Relaxed structures from a DFT study of the reaction TaCl5* + H* → TaCl4* + HCl* on Si-terminated TaSi2(10-12) precovered with 13.8 H per nm²

They can include metastable forms and reference structures, such as a clean host or a free molecule. Learned potentials proposed many of the starting structures, and made any amorphous part.

A slab (H21Si60Ta27), relaxed in rev-vdW-DF2 with the first 45 atoms held:
108
Lattice="14.3049 0 0 -4.6427 10.6756 0 0 0 25" pbc="T T F"
Si 10.787 1.638 6
Si 6.519 2.264 6.038
Si -0.298 5.197 6
Si 9.74 5.822 6.038
Si 2.923 8.755 6
Si -1.344 9.381 6.038
Si 13.721 0.529 6.488
Si 2.636 4.087 6.488
Si 5.857 7.646 6.488
Ta 8.317 0.564 6.88
Si 4.068 1.101 6.86
Ta 11.538 4.123 6.88
Si 7.289 4.66 6.86
Ta 0.454 7.681 6.88
Si 10.509 8.218 6.86
Ta 0.257 3.004 7.31
Ta 3.478 6.563 7.31
Ta 6.698 10.121 7.31
Ta 1.67 0.107 7.74
Ta 4.891 3.665 7.74
Ta 8.112 7.224 7.74
Si 9.069 3.049 7.759
Si -2.015 6.607 7.759
Si 1.205 10.166 7.759
Si 12.182 1.921 8.132
Si 1.098 5.48 8.132
Si 4.319 9.038 8.132
Si 6.761 2.045 8.581
Si 2.493 2.671 8.62
Si 9.981 5.604 8.581
Si 5.714 6.229 8.62
Si -1.103 9.162 8.581
Si 8.935 9.788 8.62
Si 9.695 0.936 9.069
Si -1.389 4.494 9.069
Si 1.831 8.053 9.069
Si 0.042 1.508 9.442
Si 3.263 5.067 9.442
Si 6.483 8.625 9.442
Ta 4.291 0.971 9.461
Ta 7.512 4.53 9.461
Ta 10.733 8.088 9.461
Ta 10.536 3.411 9.891
Ta -0.548 6.97 9.891
Ta 2.672 10.528 9.891
Ta 11.95 0.506 10.299
Si 5.058 3.472 10.307
Ta 0.856 4.083 10.284
Si 8.245 6.99 10.32
Si -2.799 10.6 10.332
Ta 4.086 7.619 10.361
Si 8.19 2.294 10.719
Si 11.403 5.838 10.66
Si 0.313 9.417 10.706
Si 12.77 3.063 11.129
Si 1.679 6.608 11.138
Si 2.689 2.444 11.241
Si 9.223 9.615 11.187
Si 4.931 10.146 11.189
Si 5.901 6.046 11.374
Si 5.748 1.327 11.629
Si 8.935 4.893 11.602
Si -2.211 8.498 11.685
Ta 3.435 4.911 12.027
Ta 6.842 8.553 12.026
Ta 0.257 1.426 12.063
Si 10.359 1.946 12.081
Si -0.731 5.448 12.086
Si 2.557 8.963 12.113
Ta 6.611 3.733 12.393
Ta 3.414 0.273 12.541
Ta 9.712 7.365 12.486
Si 12.133 0.453 12.903
Ta 7.991 0.83 12.902
Si 1.017 3.934 12.89
Ta 11.149 4.435 12.881
Ta 0.053 7.952 12.87
Si 3.919 7.202 13.113
Si 4.282 2.73 13.181
H 8.32 8.472 13.306
Si 7.285 6.156 13.434
Si -3.679 10.029 13.405
Si -2.291 6.77 13.484
Si 1.069 10.271 13.5
Si 12.977 2.832 13.564
H 5.892 8.622 13.654
H 0.786 1.121 13.783
H 3.627 4.122 13.786
Si 1.691 6.114 13.807
H 8.879 6.367 13.92
Si 5.486 10.231 13.914
H 5.701 3.152 14.025
Si 8.424 3.284 14.136
H 10.66 7.587 14.145
H -2.144 10.304 14.069
H 4.395 0.422 14.171
H 9.917 3.924 14.296
H 8.851 1.661 14.391
H -1.193 7.517 14.429
H 0.859 8.844 14.404
H 6.778 0.35 14.479
H 11.724 5.437 14.466
H 4.422 7.546 14.486
H 6.736 6.509 14.789
H -4.189 9.789 14.794
H 2.007 5.825 15.259
H 5.818 10.017 15.374
H 8.226 3.486 15.617
